DFT results

Formula; System; Functional; Remark; Result
layered hexagonal (held flat) Al0.75Sc0.25N with Zn on 4.17% of the cation sites and Zr on 4.17% of the cation sites; stress-free, one quasi-random Al32Sc12Zr2Zn2N48 cell; r2SCAN+rVV10; -; "V/N_cation 21.78 Å3; ratio of lattice constants c/a 1.258"
polar orthorhombic (Pca21) Hf0.5Zr0.5O2 with Sr on 6.25% of the cation sites and Ta on 12.5% of the cation sites; stress-free, one quasi-random Hf13Zr13Ta4Sr2O64 cell, uniform polarization reversal with oxygen crossing the cation planes, through Pbcm; r2SCAN+rVV10; -; "saddle-point volume per cation site 33.12 Å3; calculated VBM–CBM gap (at the transition state) 3.7 eV"
polar orthorhombic (Pca21) Hf0.25Zr0.75O2 with Ti on 6.25% of the cation sites; stress-free, one quasi-random Zr23Hf7Ti2O64 cell, uniform polarization reversal through the tetragonal structure; r2SCAN+rVV10; -; "saddle-point volume per cation site 33.61 Å3; calculated VBM–CBM gap (at the transition state) 3.6 eV"
Be/Hf co-doped rocksalt GaN with 4.17% Be and 4.17% Hf on the cation sites; σ = 0, single SQS configuration, Ga44Be2Hf2N48; r2SCAN+rVV10; -; V/N_cation 18.90 Å3
Hf0.5Zr0.5O2:(Ga,P) in the polar Pca2₁ phase, on 3.12% and 3.12% of cation sites respectively; σ = 0, single SQS configuration, Hf15Zr15GaPO64; r2SCAN+rVV10; -; "V/N_cation 33.56 Å3; mean polar shift of the anions from ideal fluorite positions 0.243 Å"
polar orthorhombic (Pca21) ZrO2 with Sn on 6.25% of the cation sites; (001) film at -2% biaxial strain, one quasi-random Zr30Sn2O64 cell; r2SCAN+rVV10; -; "V/N_cation 32.98 Å3; mean polar shift of the anions from ideal fluorite positions 0.302 Å; half the trace of the in-plane stress tensor (tensile positive) -9.5 GPa"
Be-Ge co-doped wurtzite AlN with 4.17% Be and 4.17% Ge on the cation sites; 0 GPa, one Al44Be2Ge2N48 quasirandom supercell, lowest of the unconstrained ferroelectric switching paths found, 48 formula units; r2SCAN+rVV10; -; "saddle-point volume per cation site 20.98 Å3; axial ratio c/a of the saddle-point configuration 1.617; calculated VBM–CBM gap (at the transition state) 4.2 eV"
polar orthorhombic (Pca21) Hf0.5Zr0.5O2 with Lu on 6.25% of the cation sites and compensating vacancies on 1.56% of the O sites; (001) film at 0% biaxial strain, one quasi-random Hf15Zr15Lu2O63 cell, uniform polarization reversal with the polar and spacer layers swapping roles; r2SCAN+rVV10; -; "saddle-point volume per cation site 33.77 Å3; calculated VBM–CBM gap (at the transition state) 4.1 eV"
HfO2:La (Pca2₁, 6.25% cation-site substitution, 1.56% of O sites vacant for charge balance); (001) film, -1% biaxial strain, Hf30La2O63 SQS cell, homogeneous polarization switching with polar and spacer layers interchanged; r2SCAN+rVV10; -; "saddle-point volume per cation site 33.33 Å3; calculated VBM–CBM gap (at the transition state) 4.2 eV"
Hf0.5Zr0.5O2:Tb (Pca2₁, 18.8% cation-site substitution, 4.69% of O sites vacant for charge balance); stress-free, single Hf13Zr13Tb6O61 special quasirandom structure, collective polarization reversal through the Pbcm intermediate with oxygen crossing the cation planes; r2SCAN+rVV10; "the polar phase is strongly distorted; a more distorted form of the stress-free polar phase is lower; 4f levels left out"; "saddle-point volume per cation site 34.39 Å3; calculated VBM–CBM gap (at the transition state) 3.9 eV"
Hf0.5Zr0.5O2:(Ca,W) in the polar Pca2₁ phase, on 3.12% and 3.12% of cation sites respectively; unstressed, a single quasi-random Hf15Zr15CaWO64 supercell, uniform P reversal in which polar and spacer layers trade places; r2SCAN+rVV10; -; "saddle-point volume per cation site 33.74 Å3; calculated VBM–CBM gap (at the transition state) 3.2 eV"
polar o-Hf0.5Zr0.5O2 with 12.5% of the cations replaced by Ce; (111)-oriented film at +2% epitaxial strain, biaxial, one Hf14Zr14Ce4O64 special quasirandom structure, uniform switching through the Pbcm phase, oxygen ions passing through the cation planes; r2SCAN+rVV10; -; "saddle-point volume per cation site 34.65 Å3; calculated VBM–CBM gap (at the transition state) 2.1 eV"